YCu$_3$P$_2$ [P-3m1] / PBEsol / mean atomic volume: 14.4 Å^3/atom